formula; symmetry; method; remark; energy of formation [eV per atom]; measured
HfZrRh4; F-43m, No. 216; MACE-MPA-0 (machine-learned potential); -; -0.6; -
KIn2Cu3P2; R-3m, No. 166; HSE06; -; -0.1; -
TiHf2Ga; P4/mmm, No. 123; r²SCAN+SOC; -; -0.3; -
Mg2PdAl; P6_3/mmc, No. 194; LDA; doubtful: it includes the strain energy of another functional's geometry; -0.5; -
BaCoF6; R-3m; HSE06; -; -2.7; -
In4GaAs4Sb; R3m, No. 160; HSE06; -; -0.3; -
TiIr2; Cmmm, No. 65; PET-OMat-S (machine-learned potential); -; -0.8; -
Ti4Pt4Sn3Si; P-43m; LDA; -; -0.9; -
Ca3SiO5; P-43m, No. 215; PBEsol; -; -3.0; Ca3SiO5 (phase not stated): formation enthalpy = -688.4 kcal/mol (298 K)
Co4Ti3Fe; Im-3m, No. 229; PBEsol; -; -0.3; -
CdIn2GeAs4; I-42m; r2SCAN; -; -0.3; -
Ti4RuCu3; P4mm; LDA; -; -0.2; -
LiBaSrCuO4; Pmmm; PBEsol; -; -1.9; -
RuPt2; I4/mmm, No. 139; TPSS; doubtful: it includes the strain energy of another functional's geometry; 0.1; -
FeAu2Sb; I4/mmm, No. 139; SevenNet-l3i5 (machine-learned potential); "not the ground state; doubtful: it relaxed to a cell whose proportions differ from the given one's by over 8%"; 0.3; -
HfZrSe2Te2; P-6m2; BEEF-vdW; -; -0.9; -
ZrVNiSi3; Amm2, No. 38; r2SCAN; -; -0.5; -
ZrPt2S3Se3; P3m1, No. 156; optB86b-vdW; -; -0.8; -
Ta2Nb3V; R-3m, No. 166; r2SCAN; -; 0.1; -
ZnLi3; Pm-3m, No. 221; PET-OMAD-S (machine-learned potential); -; -0.1; -
PdAl6Ge2; P-62m, No. 189; OFR2; -; -0.1; -
Ge3Si5; R3m, No. 160; PET-MAD-S 1.6 (machine-learned potential); -; 0.0; -
Ba3Lu2Se6; I4/mmm, No. 139; HSE06; doubtful: it includes the strain energy of another functional's geometry; -2.1; -
CaScCu2Ge2; P-3m1, No. 164; PBEsol; -; -0.6; -